TeSe2 in C2; r2SCAN+rVV10; Bader partial charge averaged over Te sites 0.39 e; Bader partial charge averaged over Se sites -0.19 e